First-principles data

- a-InGaZnO (In:Ga:Zn = 10:1:1), O atom (neighbours Ga at 1.82 Å (which has 4 O), In at 2.08 Å (4 O), In at 2.17 Å (5 O); 2.42 Å from the defect) at an O vacancy (charge +2; the missing O was bonded to 3 In and 1 Ga; nearest metals Ga at 2.2 Å, In at 2.3 Å, In at 2.8 Å and Ga at 3.9 Å): LAK on r²SCAN geometries (remark: such values missed their lab check; a learned potential made the glass; includes a lasting rearrangement of the glass) quadrupole coupling C_Q of ¹⁷O 5.74 MHz, field-gradient asymmetry η 0.09
- a-InGaZnO (In:Ga:Zn = 2:3:1), O atom (bonded to 2 In and 2 Ga; 3.75 Å from the defect) at an O vacancy holding one H (charge -1; as H on metal; the missing O was bonded to 1 In and 2 Ga; nearest metals In at 1.8 Å, Ga at 1.8 Å, Ga at 2.4 Å, Zn at 2.8 Å and In at 2.9 Å): r²SCAN (remark: such values missed their lab check; a learned potential made the glass; metals trap two of the electrons, and in HSE06 such forms are almost never as stable as charge +1) quadrupole coupling C_Q of ¹⁷O 3.88 MHz, field-gradient asymmetry η 0.89
- a-InGaZnO4, O atom (bonded to 2 In, 1 Ga and 1 Zn; 2.89 Å from the defect) at interstitial H (charge -1; as H on metal; nearest metals Zn at 1.6 Å, In at 1.9 Å, Zn at 2.5 Å, Ga at 3.5 Å and Ga at 3.5 Å): LAK on r²SCAN geometries (remark: such values missed their lab check; a learned potential made the glass; usually not the lowest form at this charge) quadrupole coupling C_Q of ¹⁷O 2.67 MHz
- amorphous In-Zn oxide (In:Zn = 1:2), O atom (bonded to 2 In and 2 Zn; 3.20 Å from the defect) at interstitial H (charge -1; as a hydroxyl; nearest metals Zn at 2.4 Å, In at 2.5 Å, Zn at 2.6 Å, In at 2.7 Å and Zn at 2.7 Å): HSE06 on r²SCAN geometries (remark: such values missed their lab check; a learned potential made the glass; it may ionize in a larger cell; metals trap two of the electrons, and in HSE06 such forms are almost never as stable as charge +1) quadrupole coupling C_Q of ¹⁷O 2.55 MHz
- Ga-Zn-O in the amorphous phase (Ga:Zn at. ratio 5:1), O atom (bonded to 3 Ga; 2.86 Å from the defect) at an O vacancy holding two H (charge 0; as two H on metals; the missing O was bonded to 3 Ga; nearest metals Ga at 1.8 Å, Ga at 2.1 Å, Ga at 2.2 Å, Ga at 3.1 Å and Zn at 3.4 Å): r²SCAN (remark: such values missed their lab check; a learned potential made the glass) quadrupole coupling C_Q of ¹⁷O 5.19 MHz, field-gradient asymmetry η 0.59
- a-InGaZnO (In:Ga:Zn = 2:1:3), O atom (bonded to 1 In, 1 Ga and 2 Zn; 3.76 Å from the defect) at an O vacancy with two H 3.6 and 3.9 Å away (charge +2; as one H on metal and a hydroxyl; the missing O was bonded to 1 In and 3 Zn; the metals nearest to the vacant site are Zn at 1.7 Å, Zn at 2.2 Å, Zn at 2.2 Å, In at 2.5 Å and Zn at 3.0 Å): r²SCAN (remark: such values missed their lab check; a learned potential made the glass) quadrupole coupling C_Q of ¹⁷O 1.84 MHz, field-gradient asymmetry η 0.56
- Ga-Zn-O in the amorphous phase (Ga:Zn at. ratio 2:1), O atom (bonded to 1 Ga and 2 Zn; 2.75 Å from the defect) at interstitial H (charge +1; as a hydroxyl; nearest metals Ga at 2.3 Å, Zn at 2.6 Å, Zn at 2.6 Å, Ga at 3.1 Å and Zn at 3.1 Å): LAK on r²SCAN geometries (remark: such values missed their lab check; a learned potential made the glass) quadrupole coupling C_Q of ¹⁷O -5.02 MHz
- amorphous In-Ga-Zn oxide (In:Ga:Zn = 5:1:3), O atom (bonded to 2 In and 2 Zn; 3.32 Å from the defect) at an O vacancy with one H 2.4 Å away (charge -1; as H on metal; the missing O was bonded to 2 In, 1 Ga and 1 Zn; the metals nearest to the vacant site are In at 1.5 Å, In at 1.8 Å, Zn at 2.6 Å, Ga at 2.9 Å and Zn at 3.7 Å): HSE06 on r²SCAN geometries (remark: such values missed their lab check; a learned potential made the glass; it may ionize in a larger cell; metals trap two of the electrons, and in HSE06 such forms are almost never as stable as charge +1) quadrupole coupling C_Q of ¹⁷O -2.41 MHz